Calculated properties

## gas-phase reaction GaMe2(iPr) → GaHMe2 + propene
ωB97M(2)//PBE0-D3(BJ) results
remark: the same calculation in ωB97M-V missed its lab check
one-step enthalpic barrier at 298 K: 147.6 kJ/mol

## the gas-phase ligand exchange Si(OCH3)4 + Al(CH3)3 → Si(CH3)(OCH3)3 + Al(CH3O)(CH3)2
PW6B95-D3(BJ)//ωB97X-D3(BJ) results
remark: not checked against measurements
enthalpy of the singlet transition state relative to the separated reactants at 298 K: 13.9 kJ/mol

## gas-phase reaction BH2OCH(CH2N(CH3)2)(CH3) → CH3N(CH3)CH2CHCH2 + BH2OH
r2SCAN-D4//PBE0-D3(BJ) results
remark: the same calculation in ωB97M-V missed its lab check on main-group barriers
enthalpy barrier at 298 K for one step: 244.4 kJ/mol

## gas-phase reaction Ru(C2H5)Cp(CO) + SiH(OSiH3)3 → RuH(Si(OSiH3)3)(C2H5)Cp(CO), second reactant: a molecular model of a hydride; surface modeled: silica
r2SCAN-D4//ωB97X-D3(BJ) results
remark: not checked against measurements
enthalpy of the singlet transition state relative to the separated reactants at 298 K: 32.4 kJ/mol